DFT results

Within B3LYP-D4/C-PCM, the first intermediate in the aqueous cleavage of the Ge-Si bond of GeH(GeH3)2-SiH3 (a cluster model of SiGe) by F⁻ (3 further explicit waters, etchant at 1 mol/L, direct path with no adduct; at this point: with the bond broken and a new group on the center) is found to have a Ge–Si(leaving group) distance of 3.552 Å, a new Ge–F bond length of 1.882 Å and a bond angle between the newly attached and departing groups of 162 deg.